{"compound": "Pd2In(010) surface", "space_group": "Pnma, #62", "system": "8.4 Å film", "method": "HSE06", "vacuum work function [eV]": 4.4}